DFT results

r²SCAN gives Cs2CoCrS4 [Fddd] a magnetic ordering temperature in the mean-field approximation of 960 K, a θ_CW of -1060 K and an energy span of the magnon dispersion of 273 meV.
r²SCAN predicts that SrMg2Au2Zn2 [R-3m] has an EFG tensor eigenvalue V_zz for Au of 24.0 ×10²¹ V/m², a η_Q(Au) of 0.00, a magnitude of the Au quadrupole coupling constant of 317 MHz and an Au NQR frequency ν_NQR (highest line) of 159 MHz.
r²SCAN+rVV10 predicts that Ba2IrSnN [P4/mmm] has an EFG tensor eigenvalue V_zz for Ir of -62.8 ×10²¹ V/m² and a η_Q(Ir) of 0.00.
r²SCAN+rVV10 with HSE06 band edges gives Te-site I (ITe) in Bi3SbTe6 [R-3m] (site 3a at 0 0 0, in the growth that favours it most) (remark: further charges may be stable) a defect formation energy at the valence band maximum (q = +1) of 0.41 eV.
r²SCAN predicts that a neutral missing Pt atom (VPt) in MoPt [Pmma] (Pt-rich) (remark: ends as Mo on Pt's site, 4.8 Å from a vacancy of Mo) has a formation enthalpy of 2.8 eV.
r²SCAN gives the 197Au Mössbauer parameters of Pd3Ag3Au2 [Immm] a ΔE_Q(Au) of 0.17 mm/s, an EFG tensor eigenvalue V_zz for Au of 1.59 ×10²¹ V/m² and a η_Q(Au) of 0.21.
r²SCAN gives Ti3La on amorphous SiO2 (remark: a learned potential made the glass; the effective work function missed its lab check) an ideal work of separation with unrelaxed surfaces of 2.044 J/m^2.
r²SCAN+rVV10 with HSE06 band edges gives Re(0001) on LiAlO2(100) (γ-LiAlO2 structure) a Schottky barrier height for electrons of 2.74 eV.
r²SCAN predicts that Mn2MoGe [I4/mmm] (remark: elastically unstable) has an elastic modulus c11 of 170 GPa, an elastic modulus c12 of 178 GPa, an elastic modulus c13 of 90.8 GPa, an elastic modulus c33 of 168 GPa, an elastic modulus c44 of 81.4 GPa and an elastic modulus c66 of 122 GPa.
r²SCAN+rVV10 shifted to the HSE06 gap gives C32H36Br2N4 [P-1] an α_direct at λ = 589 nm of 41 per μm.
r²SCAN gives the 189Os Mössbauer parameters of Ra2CaOsO6 [Fm-3m] a nuclear quadrupole coupling constant of osmium of -8.49 mm/s, an EFG tensor eigenvalue V_zz for Os of -11.9 ×10²¹ V/m² and a η_Q(Os) of 0.00.
r²SCAN+SOC gives LaTiPt2Zn [I-4m2] a La orbital magnetic moment (spin quantization axis along c) of -0.016 Bohr magnetons, a Ti orbital magnetic moment (spin quantization axis along c) of 0.022 Bohr magnetons and a local orbital moment on La for spin quantisation along the a axis of -0.011 Bohr magnetons.
r²SCAN+SOC predicts that MoCoRu2 [P4/mmm] has an orbital moment μ_L of Ru for b-axis magnetisation of 0.027 Bohr magnetons and a local orbital moment on Ru for spin quantisation along the a axis of 0.019 Bohr magnetons.
r²SCAN predicts that Y2PdPt2 [P4/mbm] has an EFG tensor eigenvalue V_zz for Pt of 30.9 ×10²¹ V/m² and a η_Q(Pt) of 0.18.
r²SCAN predicts that the 197Au Mössbauer parameters of La2Pt3AuSb4 [P-4m2] has a ΔE_Q(Au) of -1.33 mm/s, an EFG tensor eigenvalue V_zz for Au of -12.6 ×10²¹ V/m² and a η_Q(Au) of 0.00.
r²SCAN gives CaAu2Ga [R-3m] a magnitude of the Au quadrupole coupling constant of 274 MHz and an Au NQR frequency ν_NQR (highest line) of 137 MHz.